Ru (#194), Cl adatom on the (0001) surface, unreconstructed, with the B step (close-packed, with a triangular microfacet), on the vicinal (01-19) surface with terraces 10.5 Å wide on average, between A and B steps in turn, one Cl per 8.1 Å of step, with Cl in the terrace's middle, in an hcp hollow, bonded to 3 Ru of the terrace by DFT-PBEsol (remark: not checked against measurements) -> ΔE vs. lowest-energy terrace site 0.09 eV
Cu (Fm-3m), adsorbed atomic N on the (111) surface, unreconstructed, with the B step (close-packed, with a triangular microfacet), on the vicinal (332) surface with terraces 11.7 Å wide, one N per 7.6 Å of step, with N in the terrace's middle, in an hcp hollow, bonded to 3 Cu of the terrace by RPBE on rescaled PBEsol geometries (remark: not checked against measurements) -> ΔE vs. lowest-energy terrace site 0.08 eV